finite-field PBEsol predicts that those unreacted Si-H bonds that were held in place (7 per cell) around the step AsH3(g) → AsH2* + H* (at two bonded surface atoms (bare Ge and bare Ge)) on otherwise H-passivated (110) surface of Si (cell covering 1.3 square nanometres) (remark: not checked against measurements; each bond is taken as a local mode) has a total stretching-mode intensity IIR before the reaction step (surface-normal field) of 48 km/mol. RPBE//rev-vdW-DF2 predicts that the reaction Rh(EtCp)(cod)* → Rh(cyclo[CH2CH2CHCHCH2CHCHCH])(EtCp)* + H* on Rh(111) precovered with 5.7 CO per nm² (1.57 nm² cell, cod: 1,5-cyclooctadiene) (remark: the barrier may be too high, as the path starts above the reactants' lowest state) has a transition-state energy relative to the adsorbed reactant of 1.21 eV and a ΔETS relative to the clean surface (gas-phase reference for both) of 0.04 eV. DFT-HSE06 gives a Si vacancy near the interface of SiO2 on the polar faces of 4H-SiC (model 4) (1.3 Å into the 4H-SiC from interface 2, the C face, (000-1), of 4H-SiC against SiO2, at a site bonded to 4 C) (remark: one site in one model; the defect moves or rebonds away from this site; this method missed its lab check) an effective correlation energy U_eff at charge state -2 of 0.74 eV and an effective correlation energy U_eff at charge state -3 of 0.22 eV. LAK on r2SCAN geometries predicts that an O atom (bonded to 3 In and 1 Zn; 3.33 Å from the defect) at an O vacancy holding one H (charge -1; as H on metal; the missing O was bonded to 1 In, 1 Ga and 2 Zn; nearest metals Ga at 1.8 Å, Zn at 1.8 Å, In at 2.4 Å, Zn at 2.4 Å and Ga at 2.6 Å) in amorphous indium gallium zinc oxide with an atomic ratio of In:Ga:Zn = 3:2:1 (remark: such values missed their lab check; a learned potential made the glass; it may ionize in a larger cell; metals trap two of the electrons, and in HSE06 such forms are almost never as stable as charge +1) has a nuclear quadrupole coupling constant C_Q of ¹⁷O of -2.19 MHz. r2SCAN ΔSCF on r2SCAN+rVV10 geometries gives a Cl atom (in Cl3Si; bonded to Si; Cl-Si 2.09 Å; one of 2 alike) of the adsorbed product of the step N-H* + SiCl4 → N-SiCl3* + HCl on AlN(10-10) with coadsorbed NH2 and H, one on each first-layer Al and N atom, respectively (adsorbate coverage of 1.08 per nm²) (remark: its lab check passed, but had no case like this; the product may have lower forms) a Cl 2p3/2 BE (vs. E_vac of the adsorbate-free surface, one-point calibration to experiment) of 203.11 eV. PBEsol ΔSCF on r2SCAN+rVV10 geometries gives a Ge atom (bonded to 2 Cl, and to 3 Cu of the surface) of intact adsorbed GeCl2 on clean Cu(111) (adsorbate coverage of 1.14 per nm²) (remark: not checked against measurements; a 3p hole stands in for the 3d one; at best metastable, as a reacted form is lower) a work-function-corrected Ge 3d5/2 binding energy shift vs. Ge with 2 bonded Cl neighbours in GeCl2 vapour (Φ of the adsorbate-free surface added) of -3.70 eV. PBEsol on r2SCAN geometries predicts that the recoil ejection of Mo from the surface of Mo(110), with half a layer of O in threefold hollows (2×1) (kick along the outward normal to the Mo atom, which has 10 Mo-Mo and 2 Mo-O bonds to the surface and lies 1.12 Å below the highest atom, 1.12 nm² cell at 0 K) (remark: the same calculation in r2SCAN missed its lab check on differences between elements' cohesive energies) has a frozen-geometry removal energy E_rem of neutral Mo of 10.65 eV. r2SCAN+rVV10 predicts that the reaction Si3H8(g) → Si3H7* + H* (dissociative adsorption) at the two atoms of one dimer (bare Ge and bare Ge) on Ge(001)-(2×1):H surface, apart from the reacting sites (cell cross-section 2.56 nm² parallel to the surface) has a d(Si–Ge) at the TS (bond formed) of 2.81 angstrom, a d(H–Ge) at the TS (bond formed) of 1.68 angstrom, a d(Si–H) at the TS (bond cleaved) of 1.76 angstrom and a lower bound on the imaginary mode frequency at the first-order saddle point of 186 cm-1. DFT-PBEsol predicts that Cu diffusion along the Σ7 (0001) twist grain boundary in hcp Ru (remark: the same calculation in r2SCAN missed its lab check) has a segregation energy relative to the most stable site in bulk Ru (negative = favourable) of -0.58 eV. LC-ωPBE gives a three-coordinate Ge site (all three neighbors Si) close to the interface in SiO2-covered unstrained Si0.75Ge0.25(001) (0.5 Å into the Si0.75Ge0.25 from interface 2, total charge 0, reaction: Ge• + H2O → Ge-OH + H) (remark: one path at one site in one model; the released atom ends up bonded, not free; an end point may not be fully relaxed; the path dips below its start; the reactants have a lower arrangement; not checked against measurements) an energy barrier from the initial state to the transition state of 1.01 eV and a total-energy change from initial to final state of 0.10 eV. HISS gives H interstitial near the interfaces of HfO2 on SiO2 on Si(001) (2.0 Å into the amorphous HfO2 from interface 3, the second interface of SiO2 with HfO2, bonded to 1 O at charge +1, bonded to 2 Hf at charge -1, Fermi level at the VBM of Si, against H2 molecules) (remark: one site in one model; its depth differs with its charge; not checked against measurements) a formation energy, charge state -1 of 0.94 eV. r2SCAN-D4/SMD//B3LYP-D4 predicts that the aqueous cleavage of the B-N bond of B(NH2)(OH)-NHB(NH2)2 (a cluster model of boron nitride) by water (3 further explicit waters, in pure water, an alternative to the lowest path found, associative path) (remark: this method missed its lab check) has an overall free-energy barrier ΔG‡ (25 °C, largest climb from the reactants or any earlier minimum) of 75.7 kJ/mol. r2SCAN with HSE06 band edges predicts that tungsten replacing aluminum in normal spinel MgAl2O4 (growth conditions chosen to minimise the dopant's formation energy, chemical potentials of 0 eV (W) and -3.42 eV (Al) referenced to the elements) (remark: not checked against measurements) has a defect formation energy of the +2 charge state for EF at the valence band edge of -4.44 eV, a defect formation energy of the +1 charge state for EF at the valence band edge of -1.49 eV, a defect formation energy of the 0 charge state for EF at the valence band edge of 2.56 eV, a defect formation energy of the -1 charge state for EF at the valence band edge of 9.25 eV, a defect formation energy of the -2 charge state for EF at the valence band edge of 16.59 eV and a midgap formation energy of 2.10 eV. PW6B95-D3(BJ)//ωB97X-D3(BJ) predicts that the gas-phase reaction Ni(CH2CHCH2)2 + PH3 → Ni(CH2CHCH2)(PH2) + CH3CHCH2 (remark: the same calculation in ωB97M-V missed its lab check on activation energies) has an activation enthalpy ΔH‡ at 298 K for the singlet pathway from isolated reactants of 95.3 kJ/mol. HSE06 + one-dimensional multiphonon theory gives the magnesium-magnesium pair (Mg_Si–Mg_Si) in 4H-SiC (hexagonal and quasi-cubic Si sites, net spin 2 μB at charge 0 and 3 μB at charge -1, metastable configuration at charge 0) (remark: may be a broken-symmetry spin state; the spin is unsure; from an extrapolated curve; near or past the s-wave limit, so it only shows fast capture; such values missed their lab check badly, and real capture can be far faster) a direct MPE hole capture cross section at 300 K (initial charge -1) of 9.3e-14 cm², a direct MPE hole capture cross section at 150 K (initial charge -1) of 1.6e-13 cm², a direct MPE hole capture cross section at 450 K (initial charge -1) of 7.6e-14 cm², a hole capture coefficient Cp at 300 K by direct multiphonon capture, initial charge state -1 of 8.5e-07 cm³/s and an apparent activation energy Eσ for hole capture at charge -1, from the cross-section near 300 K of -0.02 eV. r2SCAN on r2SCAN+rVV10 geometries gives the adsorbed product of the step O-H* + O-SiH3* → (O)2SiH2* + H2 (earlier: SiH3(NiPr2) binds at O-H and loses NiPr2 as HNiPr2) on α-Al2O3 (0001) (hydroxylated, bridging OH: 15.3 nm⁻²) (adsorbate coverage of 0.73 per nm²) (remark: the product may have lower forms) a change in vacuum level on adsorption (after minus before) of 0.35 eV.